Computed values

| formula | space group | case | theory | remark | result |
|---|---|---|---|---|---|
| YInV2O8 | I-4, tetragonal | neutral vanadium vacancy (site 2 of 2), periodic cell with 24 atoms | HSE03 | - | computed widest gap near the Fermi level 1.668 eV; computed gap between filled and empty levels 0.000 eV; net spin moment of the cell 5 μB; largest spin moment on one atom 1.028 μB |
| Cs3HF2 | Immm, orthorhombic | - | DFT (LDA) | - | shear modulus (Hill average) 11.50 GPa; Young's modulus (Hill average) 29.94 GPa; Poisson's ratio (Hill average) 0.302; longitudinal speed of sound in a polycrystal 2.921 km/s; transverse speed of sound in a polycrystal 1.556 km/s |
| RuNiSi4(101) slab | P4/mmm, tetragonal | film 15.9 angstroms in thickness | DFT (r2SCAN) | doubtful: the cells may differ in a second way, such as a distortion that only some of them made, so their differences needn't come from the stated change | shortest distance between two atoms 2.254 Å |
| chalcopyrite copper indium diselenide(110) slab | - | film 8.2 angstroms in thickness | DFT (PBEsol) | - | surface energy 0.41 J/m2 |